1. gaseous B2(OH)4, name: tetrahydroxydiboron: r2SCAN-D4//ωB97X-D3(BJ) (remark: this method's mean absolute error is over its lab check's limit) vertical IE 10.37 eV
2. scission of surface-bound Zn(C<sub>2</sub>H<sub>5</sub>)F into surface-bound ZnF and C<sub>2</sub>H<sub>5</sub> on W(110): harmonic transition-state theory on rev-vdW-DF2 (remark: this method missed its lab check on barriers; an adsorbate has partly split; no saddle, as the path falls straight to the products; further bonds break past the saddle) base-10 logarithm of the forward reaction rate constant in s⁻¹ at 200 °C 12.2, base-10 logarithm of the forward reaction rate constant in s⁻¹ at 300 °C 12.0, base-10 logarithm of the forward reaction rate constant in s⁻¹ at 400 °C 11.8
3. a-GaZnO (Ga:Zn = 5:1), Ga atom (neighbours O at 1.85, 1.85 and 1.91 Å; H at 1.55 Å; nearest metal Ga at 2.73 Å; 1.55 Å from the defect) at interstitial H (charge -1; as H on metal; nearest metals Ga at 1.5 Å, Ga at 2.0 Å, Ga at 3.2 Å, Zn at 3.3 Å and Ga at 3.6 Å): HSE06 on r2SCAN geometries (remark: such values missed their lab check; a learned potential made the glass; usually not the lowest form at this charge; includes a lasting rearrangement of the glass; the sign means little, as η is near 1) ⁷¹Ga QCC (C_Q) -25.7 MHz, electric-field-gradient (EFG) asymmetry η 0.94
4. Zn adatom on a free-standing 1T-HfS<sub>2</sub> monolayer with a nearest-neighbour S divacancy across the layer, one vacancy in the top and one in the bottom face, TS for passing through the sheet: r2SCAN+rVV10 distance from the sheet's mid-plane 0.16 Å, Q<sub>B</sub>(Zn) -0.26 e, shortest zinc–hafnium distance 2.56 Å, deformation energy, E<sub>def</sub>, of the 2D sheet 0.40 eV
5. isolated neutral Na–Ir atom pair, for the lowest-energy unrestricted determinant found: scalar-relativistic r2SCAN net number of unpaired electrons at 1.5 Å 0.00, net number of unpaired electrons at 1.6 Å 2, net number of unpaired electrons at 1.8 Å 2, net number of unpaired electrons at 2 Å 2, net number of unpaired electrons at 2.2 Å 2
6. hydroxylated α-quartz SiO<sub>2</sub>(0001) with 9.7 geminal silanols per nm², etch step (*O)2SiF2 + HCl(g) → (*O)SiClF2 + *OH (HCl breaking the Si-O back bond), cell area 1.44 nm²: r2SCAN+rVV10 ZPE correction to the adsorption energy before reaction 0.06 eV, ΔE<sub>ZPE</sub> for the reaction, from isolated reactants to product 0.12 eV
7. formation of Zn(C<sub>2</sub>H<sub>5</sub>)* and hfac* from Zn(C<sub>2</sub>H<sub>5</sub>)(hfac)* on the Cu(111) substrate, hfac: hexafluoroacetylacetonate: optB88-vdW//rev-vdW-DF2 (remark: this method puts whole depositions too far uphill) Δ<sub>r</sub>E for separately adsorbed species 0.35 eV
8. binding of Cl⁻ to [RhCl4(H2O)2]⁻ in water to give [RhCl5(H2O)]²⁻ and H2O: ωB97M-V/SMD//B3LYP-D4 with 12 explicit outer waters plus a DLPNO-CCSD(T) correction found without them (remark: the same calculation in ωB97M-V/SMD missed its lab check; the method's mean absolute error on like measurements is 2.3 log units) log10 of the stability constant at 25 °C -1.1
9. gaseous Ru(chd)(CO), name: carbonyl(1,3-cyclohexadiene)ruthenium: binary-encounter-Bethe (BEB) theory on Hartree-Fock orbitals with an ωB97M-V threshold (remark: not checked against measurements; Hartree-Fock's electronic state may differ from DFT's) total EI cross section (8 eV) 0.148 Å², total EI cross section (10 eV) 0.741 Å², total EI cross section (12 eV) 1.98 Å², total EI cross section (15 eV) 4.29 Å², total EI cross section (20 eV) 8.77 Å², total EI cross section (30 eV) 15.6 Å²
10. molybdenum disilicide (I4/mmm), off-center O_Mo: DFT (r2SCAN) (remark: not checked against measurements) relative formation energy of O (most stable site = 0) under extreme Mo-rich conditions, at which a native defect forms at no energy cost 3.82 eV, relative formation energy of O (most stable site = 0) under extreme Si-rich conditions, at which a native defect forms at no energy cost 0.00 eV, formation energy relative to the most stable O site, at the midpoint of the chemical potential range 0.00 eV
11. CH<sub>2</sub>C(CH)OH(ads) on Ru(10-11): rev-vdW-DF2 total net Bader charge summed over the adsorbate atoms -0.55 e, Δφ on adsorption at 0.93 nm² per adsorbate -0.58 eV, harmonic ν<sub>max</sub> of the adsorbate 3613 1/cm
12. CH<sub>3</sub>C(O)<sub>2</sub>CHC(CH<sub>3</sub>)O(ads) on Rh(111): optB88-vdW//rev-vdW-DF2 (remark: the same calculation in rev-vdW-DF2 missed its lab check) E<sub>form</sub> (ref. CH<sub>4</sub>(g), H<sub>2</sub>O(g), H<sub>2</sub>(g)) 5.03 eV
13. amorphous In-Ga-Zn oxide (In:Ga:Zn = 2:1:1), In atom (bonded to 5 O; 3.73 Å from the defect) at interstitial H (charge -1; as a hydroxyl; nearest metals Zn at 2.5 Å, Zn at 2.6 Å, Ga at 2.7 Å, In at 2.8 Å and Ga at 3.0 Å): DFT (r2SCAN) (remark: not checked against measurements; a learned potential made the glass; the structure isn't a minimum in HSE06; metals trap two of the electrons, and in HSE06 such forms are almost never as stable as charge +1; includes a lasting rearrangement of the glass; without the cell's charged background, about 0.2 eV higher per unit of positive charge; with the core hole its sign may differ) In 1s XPS binding energy shift (initial-state approximation) referenced to the mean of all In sites in the defect-free film -0.01 eV, In 1s binding energy shift in the initial-state approximation, relative to the same atom without the defect 0.20 eV
14. non-crystalline InGaZnO<sub>4</sub> formed by cooling at 270 kelvin per picosecond, O atom (bonded to 1 In, 2 Ga and 1 Zn; 3.40 Å from the defect) at interstitial H (charge -1; as H on metal; nearest metals Ga at 1.7 Å, Zn at 1.8 Å, Zn at 2.6 Å, In at 3.0 Å and Ga at 3.1 Å): DFT (r2SCAN) (remark: such values missed their lab check; a learned potential made the glass; usually not the lowest form at this charge) oxygen-17 quadrupolar coupling C_Q 0.94 MHz, electric-field-gradient (EFG) asymmetry η 0.79
15. gaseous HfCl(OH)3⁺, doublet, cation of: chlorotrihydroxohafnium: ωB97X-D3(BJ) lowest Hirshfeld fragment spin population of a hydroxo (OH) ligand 0.00, max Hirshfeld ρ<sub>spin</sub> (one OH ligand) 0.44
16. rearranged form of bare β-Si3N4(0001), recoil ejection of N from the surface, kick 50° from the outward normal at a random open azimuth to the N atom, which has 2 N-Si bonds to the surface and is outermost, 1.50 nm² cell at 0 K, one trajectory after a recoil of 10.76 eV: r2SCAN molecular dynamics height of the N atom above its initial position at 6.85 fs 0.52 Å, height of the N atom above its initial position at 15.08 fs 1.01 Å, height of the N atom above its initial position at 28.74 fs 1.50 Å, height of the N atom above its initial position at 53.35 fs 2.03 Å
17. a-HfO<sub>2</sub> surface, F surface density 6.7 nm⁻², reaction Hf* + NH3(g) → Hf(NH3)* at a top Hf atom (originally bonded to 5 F and 1 O), cell area 1.19 nm²: rev-vdW-DF2//r2SCAN+rVV10 (remark: not checked against measurements; a state may be metastable; one patch of a glass that a learned potential made; the surface is metastable, as it has a lower form) reaction energy for uptake of the ligand -1.23 eV
18. polar orthorhombic (Pca2_1) Hf<sub>0.5</sub>Zr<sub>0.5</sub>O<sub>2</sub>, W on 6.25% of cation sites, compensating cation vacancies on 3.12% of cation sites, mechanically free, single Zr<sub>15</sub>Hf<sub>14</sub>W<sub>2</sub>O<sub>64</sub> SQS, monodomain, long axis as 1, polarization as 3, sign of P taken from the fluorite reference: r2SCAN+rVV10 clamped-ion term e33^(0) 0.59 C m⁻², ionic contribution to the piezoelectric coefficient e33 -2.30 C m⁻², C33 at fixed internal atomic coordinates 432 GPa
19. reaction Ta(CH<sub>3</sub>)<sub>3</sub>Cl<sub>2</sub>(g) + SiH<sub>4</sub>(g) → Ta(SiH<sub>3</sub>)(CH<sub>3</sub>)<sub>2</sub>Cl<sub>2</sub>(g) + CH<sub>4</sub>(g): CCSD(T)//ωB97X-D3(BJ) (remark: not checked against measurements) ΔH of reaction at 298 K -3.5 kJ/mol
20. a-Al<sub>2</sub>O<sub>3</sub> (7.2 OH/nm²), reaction O-H* + MoO2Br2 → O-MoO2Br* + HBr at a full inhibitor layer of bis(dimethylamino)dimethylsilane (bound by SiMe2(NMe2)2 + H* → SiC4H12N* + C2H7N; 1.8 per nm²), less one molecule per cell,, supercell area of 1.11 nm²: r2SCAN+rVV10 (remark: not checked against measurements; one patch of a glass that a learned potential made; the slab has a lower form) saddle-point energy relative to the isolated reactants -0.85 eV, activation barrier relative to the adsorbed state 0.72 eV, ΔE<sub>TS</sub>, inhibited minus uninhibited surface, each at its best site 0.18 eV, final-state energy with products adsorbed, relative to reactants at infinite separation -1.28 eV, reaction energy between isolated reactants and isolated products -0.87 eV
21. gas-phase reaction [Sc(OH)3]2 → 2 Sc(OH)3: a collision-limit estimate on ωB97M(2)//PBE0-D3(BJ) (remark: not checked against measurements) log₁₀ of the upper-bound high-pressure-limit rate coefficient in s⁻¹ at 200 °C -11.4, log₁₀ of the upper-bound high-pressure-limit rate coefficient in s⁻¹ at 300 °C -6.1, log₁₀ of the upper-bound high-pressure-limit rate coefficient in s⁻¹ at 400 °C -2.4
22. a-InGaO (In:Ga = 3:1), metal with a share of the trapped electrons at an O vacancy holding one H (charge -1; with two electrons trapped on metals): LAK on r2SCAN geometries (remark: such values missed their lab check; a learned potential made the glass; most sites may ionize in a larger cell; most sites are probably less stable than at charge +1) mean absolute ⁷¹Ga quadrupolar coupling constant C_Q over 6 sites where that atom is Ga 26.3 MHz, magnitude of the weakest ⁷¹Ga NMR quadrupolar coupling C_Q among 6 such Ga sites 16.3 MHz, ⁷¹Ga nuclear quadrupole coupling constant C_Q (largest absolute value, 6 sites with Ga in that position) 36.2 MHz, 1σ spread in the absolute ⁷¹Ga quadrupole coupling constant C_Q across 6 sites where the atom is Ga 7.1 MHz
23. diamond cubic silicon (Fd-3m), substitutional C adjacent to interstitial C (C<sub>Si</sub>–C<sub>i</sub>), charge -1, spin 1/2, about C2v symmetry, nucleus: C with 1 C at 1.44 Å and 2 Si at 1.85 Å, part of the defect, 1.44 Å from the atom with the most spin: DD-PBE0 on HSE06 geometries isotropic ¹³C hyperfine coupling constant -17.0 MHz, dipolar part of the ¹³C hyperfine interaction, (A∥ − A<sub>iso</sub>)/2 2.09 MHz, site spin magnetisation (Voronoi-cell integration) 0.029 electrons
24. interstitial O in a stack of monoclinic HfO2(010) between Mo(110) electrodes with 5.6 more O per nm², distance to the outermost electrode plane 1.3 Å, interface 1, sheet density 9.4×10¹³ cm⁻²: DFT (PBEsol) (remark: one site in one model) number of electrons transferred from the defect to the electrode (Bader) -0.89, Bader effective charge of the O atom (negative = electrons gained) -1.16 e
25. β-gallium oxide, Zr substitutional on Ga (ZrGa), charge +1, on the Ga site with 6 O at 1.94 to 2.07 Å, atom: O with 2 Ga at 1.86 to 1.98 Å and 1 Zr at 2.02 Å, 2.0 Å from the defect: PBEsol ΔSCF on r2SCAN geometries (remark: such values missed their lab check) O 1s binding energy shift with respect to the corresponding site in the pristine bulk 0.59 eV, O 1s core-level shift with respect to the site-averaged pristine bulk value 0.37 eV
26. AlMe2(OiPr) adsorbed on hydroxylated rutile SnO2(110), with 4.7 terminal OH and 4.7 bridging OH per nm², coverage 0.78 per nm², reacted: AlC5H14O (with H from the surface, on O): r2SCAN+rVV10 q<sub>Bader</sub>(adsorbate), summed over its original atoms 0.18 e, vacuum-level change caused by the adsorbate -0.47 eV
27. a-Ta<sub>2</sub>O<sub>5</sub> (4.7 OH/nm²), reaction [C5H7O2]* + Ru(EtCp)2 → EtCp* + [C5H7O2]Ru(EtCp)* (Ru(EtCp)2 = bis(ethylcyclopentadienyl)ruthenium) at a full inhibitor layer of acetylacetone (enol) (bound by Hacac + OH* → C5H7O2* + H2O; 3.1 per nm²), 1.27 nm² slab cell, gas phase at 10 Pa: transition-state theory on ωB97M-V//r2SCAN+rVV10 (remark: not checked against measurements; a higher saddle may lie on the way; crowded by its periodic images; from a constrained structure, not a true saddle; one patch of a glass that a learned potential made; the constraint may raise the top; the product can fall back, so it assumes a further step that takes 1 s; the slab has a lower form; with estimated vibrations) log10 of the net turnover frequency in s⁻¹ at 150 °C, neglecting competing reactions -46.0, log10 of the net turnover frequency in s⁻¹ at 250 °C, neglecting competing reactions -39.5, log10 of the net turnover frequency in s⁻¹ at 350 °C, neglecting competing reactions -35.6
28. loss of one H atom from adsorbed SiH<sub>2</sub> to the Ni(111) surface, leaving SiH* and H*: harmonic transition-state theory on optB88-vdW//rev-vdW-DF2 (remark: the same calculation in rev-vdW-DF2 missed its lab check on barriers) common logarithm of the rate constant of the back reaction in s⁻¹ per site, at 300 °C and unit coverages 10.4
29. Cu lattice diffusion in face-centred cubic Al: DFT (r2SCAN) (remark: this method missed its lab check) ΔE<sub>sub</sub> of Cu relative to the most stable Cu state there 0.00 eV, substitutional copper–aluminum vacancy pair energy relative to the most stable copper state there 0.73 eV
30. H<sub>2</sub>S/m-ZrO<sub>2</sub>(-111), hydroxylated (terminal OH: 2.3 nm⁻², bridging OH: 2.3 nm⁻², H<sub>2</sub>O: 2.3 nm⁻²), non-dissociative adsorption, θ = 0.75 nm⁻²: r2SCAN+rVV10 q<sub>ads</sub> (Bader, net) 0.06 e, vacuum-level change caused by the adsorbate -0.27 eV
31. the third transition state in the aqueous cleavage of the Si-N bond of Si(OSiH3)(NH2)2-NHSiH3 (a cluster model of silicon oxynitride) by H3PO4, 3 further explicit waters, etchant at 1 mol/L, associative path; at this point: Si-O forms: ωB97M-V/SMD//B3LYP-D4 Wiberg bond index (WBI) for the Si-N bond to the departing group 0.72, IAO partial charge of the central Si 1.76 e, charge of the departing N atom in the intrinsic atomic orbital basis -1.20 e, forming-bond Si–O Wiberg index 0.22
32. antipolar orthorhombic (Pbca) Hf0.5Zr0.5O2 with Cd on 9.38% of the cation sites and compensating vacancies on 4.69% of the O sites, stress-free, one quasi-random Zr15Hf14Cd3O61 cell: DFT (r2SCAN) (remark: not checked against measurements) calculated VBM–CBM gap (counting any defect levels) 3.65 eV